Calculated properties

tetragonal UTcNi2 (P4/mmm, tetragonal)
functional: r²SCAN
per-atom electron population of the occupied Ni(3d) states: 8.7
centre of gravity of the occupied Ni 3d states with respect to the Fermi energy: -2.08 eV

orthorhombic Ba2MgP2 (Ibam, orthorhombic)
functional: r2SCAN+rVV10
per-atom electron population of the occupied Ba(5p) states: 6.0
centroid of the occupied Ba 5p PDOS (E_VBM = 0): -13.29 eV
per-atom electron population of the occupied P(3p) states: 5.0
centroid of the occupied P 3p PDOS (E_VBM = 0): -1.43 eV

tetragonal EuRu2Si2 (I4/mmm, tetragonal)
functional: r²SCAN
per-atom electron population of the occupied Eu(5d) states: 1.7
centre of gravity of the occupied Eu 5d states with respect to the Fermi energy: -3.36 eV
per-atom electron population of the occupied Eu(4f) states: 6.7
centre of gravity of the occupied Eu 4f states with respect to the Fermi energy: -0.40 eV
per-atom electron population of the occupied Ru(4d) states: 7.5
centre of gravity of the occupied Ru 4d states with respect to the Fermi energy: -2.41 eV

trigonal Ba3Cu2Zn2Sb4 (P-3m1, trigonal)
functional: r2SCAN+rVV10
per-atom electron population of the occupied Sb(5s) states: 1.8
centre of gravity of the occupied Sb 5s states with respect to the Fermi energy: -9.55 eV
per-atom electron population of the occupied Sb(5p) states: 4.7
centre of gravity of the occupied Sb 5p states with respect to the Fermi energy: -2.62 eV

orthorhombic Ni8Ga2P (Immm, orthorhombic)
functional: r²SCAN
per-atom electron population of the occupied P(3p) states: 3.8
centre of gravity of the occupied P 3p states with respect to the Fermi energy: -5.78 eV

rhombohedral Th2OsI2 (R-3m, rhombohedral)
functional: r2SCAN+rVV10
per-atom electron population of the occupied Th(6d) states: 2.6
centre of gravity of the occupied Th 6d states with respect to the Fermi energy: -2.80 eV
per-atom electron population of the occupied Th(5f) states: 0.6
centre of gravity of the occupied Th 5f states with respect to the Fermi energy: -2.14 eV
per-atom electron population of the occupied Os(5d) states: 7.1
centre of gravity of the occupied Os 5d states with respect to the Fermi energy: -2.31 eV

orthorhombic Sc3Mn2RhSi3 (Amm2, orthorhombic)
functional: r²SCAN
per-atom electron population of the occupied Si(3p) states: 3.4
centre of gravity of the occupied Si 3p states with respect to the Fermi energy: -3.06 eV

orthorhombic Pt2MnIn (Pmmn, orthorhombic)
functional: r²SCAN
per-atom electron population of the occupied Pt(5d) states: 9.1
centre of gravity of the occupied Pt 5d states with respect to the Fermi energy: -3.54 eV
per-atom electron population of the occupied Mn(3d) states: 5.4
centre of gravity of the occupied Mn 3d states with respect to the Fermi energy: -3.47 eV
per-atom electron population of the occupied In(5s) states: 1.2
centre of gravity of the occupied In 5s states with respect to the Fermi energy: -6.94 eV

monoclinic KTbP4O12 (P2_1, monoclinic)
functional: r²SCAN
per-atom electron population of the occupied O(2p) states: 5.0
centroid of the occupied O 2p PDOS (E_VBM = 0): -2.88 eV

tetragonal Zr2Ti5Ni2Al (P4/mbm, tetragonal)
functional: r²SCAN
per-atom electron population of the occupied Al(3p) states: 2.7
centre of gravity of the occupied Al 3p states with respect to the Fermi energy: -2.43 eV

tetragonal BiMg30MnO32 (P4/mmm, tetragonal)
functional: r2SCAN+U
per-atom electron population of the occupied Bi(6s) states: 1.8
centroid of the occupied Bi 6s PDOS (E_VBM = 0): -11.45 eV
per-atom electron population of the occupied Bi(6p) states: 2.0
centroid of the occupied Bi 6p PDOS (E_VBM = 0): -6.31 eV
per-atom electron population of the occupied Mn(3d) states: 5.2
centroid of the occupied Mn 3d PDOS (E_VBM = 0): -5.72 eV

hexagonal Y4GaC2Bi (P-6m2, hexagonal)
functional: r²SCAN
per-atom electron population of the occupied Y(4d) states: 1.9
per-atom electron population of the occupied Ga(4s) states: 1.4
centre of gravity of the occupied Ga 4s states with respect to the Fermi energy: -5.43 eV
per-atom electron population of the occupied Ga(4p) states: 2.2
centre of gravity of the occupied Ga 4p states with respect to the Fermi energy: -0.99 eV
per-atom electron population of the occupied C(2p) states: 3.4

Nd2ScCrO6 (P21/c)
functional: r2SCAN+U
per-atom electron population of the occupied Nd(5d) states: 1.2
centroid of the occupied Nd 5d PDOS (E_VBM = 0): -3.43 eV
per-atom electron population of the occupied Sc(3d) states: 1.2
centroid of the occupied Sc 3d PDOS (E_VBM = 0): -3.47 eV
per-atom electron population of the occupied Cr(3d) states: 4.1
centroid of the occupied Cr 3d PDOS (E_VBM = 0): -2.08 eV

monoclinic La3Cu2Al4 (C2/m, monoclinic)
functional: r²SCAN
per-atom electron population of the occupied Al(3p) states: 2.2
centre of gravity of the occupied Al 3p states with respect to the Fermi energy: -1.99 eV

tetragonal Mg4NiBi2 (I4/mcm, tetragonal)
functional: r²SCAN
per-atom electron population of the occupied Ni(3d) states: 9.1
centre of gravity of the occupied Ni 3d states with respect to the Fermi energy: -1.54 eV
per-atom electron population of the occupied Bi(6s) states: 1.9
centre of gravity of the occupied Bi 6s states with respect to the Fermi energy: -10.93 eV
per-atom electron population of the occupied Bi(6p) states: 4.2
centre of gravity of the occupied Bi 6p states with respect to the Fermi energy: -2.49 eV

tetragonal BaPtSn2Ge (I4mm, tetragonal)
functional: r²SCAN
per-atom electron population of the occupied Sn(5p) states: 2.7
centre of gravity of the occupied Sn 5p states with respect to the Fermi energy: -3.25 eV
per-atom electron population of the occupied Ge(4s) states: 1.6
centre of gravity of the occupied Ge 4s states with respect to the Fermi energy: -8.42 eV
per-atom electron population of the occupied Ge(4p) states: 3.0
centre of gravity of the occupied Ge 4p states with respect to the Fermi energy: -2.98 eV

orthorhombic Hf2Co3Si4 (Cmce, orthorhombic)
functional: r²SCAN
per-atom electron population of the occupied Hf(5d) states: 3.3
centre of gravity of the occupied Hf 5d states with respect to the Fermi energy: -3.13 eV
per-atom electron population of the occupied Co(3d) states: 8.0
centre of gravity of the occupied Co 3d states with respect to the Fermi energy: -2.10 eV
per-atom electron population of the occupied Si(3p) states: 2.9
centre of gravity of the occupied Si 3p states with respect to the Fermi energy: -4.39 eV

orthorhombic LaInAl (Immm, orthorhombic)
functional: r²SCAN
per-atom electron population of the occupied La(5d) states: 2.0
centre of gravity of the occupied La 5d states with respect to the Fermi energy: -1.50 eV
per-atom electron population of the occupied La(4f) states: 0.1
centre of gravity of the occupied La 4f states with respect to the Fermi energy: -1.28 eV
per-atom electron population of the occupied In(5s) states: 1.0
centre of gravity of the occupied In 5s states with respect to the Fermi energy: -6.05 eV

orthorhombic KPtPaS3 (Cmcm, orthorhombic)
functional: r²SCAN
per-atom electron population of the occupied K(3p) states: 6.0
centroid of the occupied K 3p PDOS (E_VBM = 0): -14.41 eV
per-atom electron population of the occupied Pt(5d) states: 8.8
centroid of the occupied Pt 5d PDOS (E_VBM = 0): -3.04 eV
per-atom electron population of the occupied Pa(6d) states: 2.9
per-atom electron population of the occupied Pa(5f) states: 1.7

tetragonal NaPuW2O8 (I-4, tetragonal)
functional: r2SCAN+U
per-atom electron population of the occupied Pu(6d) states: 1.1
centroid of the occupied Pu 6d PDOS (E_VBM = 0): -5.47 eV
per-atom electron population of the occupied Pu(5f) states: 5.2
centroid of the occupied Pu 5f PDOS (E_VBM = 0): -0.65 eV
per-atom electron population of the occupied W(5d) states: 3.1
centroid of the occupied W 5d PDOS (E_VBM = 0): -6.00 eV

Tl3Cu2CrF9 (C2/m)
functional: r2SCAN+U
per-atom electron population of the occupied Tl(6s) states: 1.9
centre of gravity of the occupied Tl 6s states with respect to the Fermi energy: -3.98 eV
per-atom electron population of the occupied Tl(6p) states: 0.5
centre of gravity of the occupied Tl 6p states with respect to the Fermi energy: -5.44 eV
per-atom electron population of the occupied Cu(3d) states: 9.5
centre of gravity of the occupied Cu 3d states with respect to the Fermi energy: -2.87 eV

triclinic Tl2InVF6 (P-1, triclinic)
functional: r2SCAN+U
per-atom electron population of the occupied Tl(6s) states: 1.8
centroid of the occupied Tl 6s PDOS (E_VBM = 0): -3.99 eV
per-atom electron population of the occupied Tl(6p) states: 0.5
centroid of the occupied Tl 6p PDOS (E_VBM = 0): -4.46 eV
per-atom electron population of the occupied In(5s) states: 1.7
centroid of the occupied In 5s PDOS (E_VBM = 0): -2.00 eV

La5Ir3Al2 (I213)
functional: r²SCAN
per-atom electron population of the occupied Al(3p) states: 2.0
centre of gravity of the occupied Al 3p states with respect to the Fermi energy: -2.49 eV

orthorhombic Ba2Pd5Sn4 (Fmmm, orthorhombic)
functional: r²SCAN
per-atom electron population of the occupied Ba(5p) states: 6.0
centre of gravity of the occupied Ba 5p states with respect to the Fermi energy: -14.03 eV
per-atom electron population of the occupied Pd(4d) states: 9.4
centre of gravity of the occupied Pd 4d states with respect to the Fermi energy: -3.15 eV
per-atom electron population of the occupied Sn(5s) states: 1.5
centre of gravity of the occupied Sn 5s states with respect to the Fermi energy: -7.67 eV